Q: What does rev-vdW-DF2 give for N at a subsurface interstitial site of the Al/Ni-terminated NiAl(110) surface (N coverage 10.0 atoms/nm² (7 per cell), most weakly bound atom at its most stable subsurface site within 2.15 Å of the surface, the rest staying adsorbed) (remark: the layer reconstructs the surface, and other reconstructions may be lower)?
A: The perpendicular height of nitrogen measured from the outermost atoms of the clean surface is -1.47 angstrom, the nearest-neighbor N–Ni distance is 1.89 angstrom, the nearest-neighbor N–Al distance is 1.94 angstrom, the minimum separation between this N and the remaining N adatoms is 2.86 angstrom and the Bader charge on N is -1.92 e.

Task: estimate the rev-vdW-DF2 result for N_ad on the (100) face of Mo (N adlayer at 10.1 at./nm² (8 at./cell), energetically preferred site of the most weakly held atom, rest of the layer still on the surface).
Answer: perpendicular height of nitrogen measured from the outermost atoms of the clean surface 0.53 angstrom, nearest-neighbor N–Mo distance 2.03 angstrom, minimum separation between this N and the remaining N adatoms 2.96 angstrom and Bader charge on N -1.37 e